{"formula": "tetragonal URuGa5", "sg": "P4/mmm, tetragonal", "xc": "DFT-PBEsol", "remark": "not the ground state", "lowest optical phonon at the zone centre (negative if imaginary) [cm⁻¹]": 94.10}
{"formula": "monoclinic VWO5", "sg": "Cm, monoclinic", "xc": "PET-OMat-S (machine-learned potential)", "lowest optical phonon at the zone centre (negative if imaginary) [cm⁻¹]": 92.25}
{"formula": "CoPd5", "sg": "R32", "xc": "MEAM (force field)", "lowest optical phonon at the zone centre (negative if imaginary) [cm⁻¹]": 113.2}
{"formula": "tetragonal NaIn3P2Te2", "sg": "P-4m2, tetragonal", "xc": "N12", "lowest optical phonon at the zone centre (negative if imaginary) [cm⁻¹]": 40.74}
{"formula": "hexagonal Zr6RuSi2", "sg": "P-62m, hexagonal", "xc": "DFT-PBEsol", "lowest optical phonon at the zone centre (negative if imaginary) [cm⁻¹]": 109.3}
{"formula": "rhombohedral Zn2SbMn3O8", "sg": "R-3m, rhombohedral", "xc": "PET-OMat-S (machine-learned potential)", "remark": "not the ground state", "lowest optical phonon at the zone centre (negative if imaginary) [cm⁻¹]": -147.7}
{"formula": "hexagonal KBaAs", "sg": "P-62m, hexagonal", "xc": "PET-OMat-S (machine-learned potential)", "lowest optical phonon at the zone centre (negative if imaginary) [cm⁻¹]": 41.73}
{"formula": "tetragonal VSiP", "sg": "P4/nmm, tetragonal", "xc": "SevenNet-l3i5 (machine-learned potential)", "lowest optical phonon at the zone centre (negative if imaginary) [cm⁻¹]": 72.97}
{"formula": "monoclinic K2Li2HfSe4", "sg": "C2/m, monoclinic", "xc": "PET-OMAD-S+D3(BJ) (machine-learned potential)", "lowest optical phonon at the zone centre (negative if imaginary) [cm⁻¹]": 73.76}
{"formula": "tetragonal Ca3Sc2O6", "sg": "I4/mmm, tetragonal", "xc": "DFT-PBEsol", "lowest optical phonon at the zone centre (negative if imaginary) [cm⁻¹]": -106.1, "mean electronic relative permittivity": 4.154, "long-wavelength refractive index (mean over directions)": 2.038, "birefringence (extraordinary less ordinary index)": -0.010}
{"formula": "Mn2InN", "sg": "P63/mmc", "xc": "SevenNet-0 (machine-learned potential)", "remark": "not the ground state", "lowest optical phonon at the zone centre (negative if imaginary) [cm⁻¹]": -261.2}
{"formula": "rhombohedral KRb2Ag3BiSb", "sg": "R3m, rhombohedral", "xc": "DFT-PBEsol", "lowest optical phonon at the zone centre (negative if imaginary) [cm⁻¹]": 44.59, "mean electronic relative permittivity": 8.968, "long-wavelength refractive index (mean over directions)": 2.995}
{"formula": "tetragonal LaW2SiGeC", "sg": "P4mm, tetragonal", "xc": "PET-OMat-S (machine-learned potential)", "lowest optical phonon at the zone centre (negative if imaginary) [cm⁻¹]": 101.2}
{"formula": "tetragonal Fe5Ni3", "sg": "I4/mmm, tetragonal", "xc": "DFT-PBEsol", "lowest optical phonon at the zone centre (negative if imaginary) [cm⁻¹]": -79.94}
{"formula": "niobium disulfide", "case": "freestanding sheet, +1% uniaxial strain in its plane, at right angles to a shortest lattice vector", "xc": "DFT (r2SCAN)", "lowest optical phonon at the zone centre (negative if imaginary) [cm⁻¹]": 195.3}
{"formula": "trigonal GaAl2P3", "sg": "P3m1, trigonal", "case": "+1.6% uniaxial strain along [0001]", "xc": "DFT-PBEsol", "lowest optical phonon at the zone centre (negative if imaginary) [cm⁻¹]": 84.50}
{"formula": "monoclinic AgCd2GaTe4", "sg": "Pm, monoclinic", "xc": "DFT-PBEsol", "lowest optical phonon at the zone centre (negative if imaginary) [cm⁻¹]": 19.33}
{"formula": "tetragonal Ti2TaAl", "sg": "P4/mmm, tetragonal", "xc": "EAM (force field)", "remark": "doubtful: it relaxed to a cell whose proportions differ from the given one's by over 8%", "lowest optical phonon at the zone centre (negative if imaginary) [cm⁻¹]": 147.2}
{"formula": "orthorhombic AgCuCoSn", "sg": "Pmmm, orthorhombic", "case": "+1.5% shear strain between [010] and [100]", "xc": "PET-OMAD-S (machine-learned potential)", "lowest optical phonon at the zone centre (negative if imaginary) [cm⁻¹]": 85.87}
{"formula": "FePd3Au", "sg": "Cmcm", "xc": "EAM (force field)", "lowest optical phonon at the zone centre (negative if imaginary) [cm⁻¹]": 69.96}
{"formula": "rhombohedral Hf5W2", "sg": "R-3m, rhombohedral", "xc": "PET-MAD-S 1.6 (machine-learned potential)", "lowest optical phonon at the zone centre (negative if imaginary) [cm⁻¹]": 27.16}
{"formula": "Mn5Sn6", "sg": "Immm", "xc": "DFT-PBEsol", "remark": "not the ground state", "lowest optical phonon at the zone centre (negative if imaginary) [cm⁻¹]": -28.55}
{"formula": "monoclinic Pb2BiNbO6", "sg": "C2/m, monoclinic", "xc": "MACE-MPA-0 (machine-learned potential)", "lowest optical phonon at the zone centre (negative if imaginary) [cm⁻¹]": -45.09}
{"formula": "orthorhombic ordered HgSe0.125Te0.875", "sg": "Pmm2, orthorhombic", "xc": "DFT-PBEsol", "lowest optical phonon at the zone centre (negative if imaginary) [cm⁻¹]": 16.42}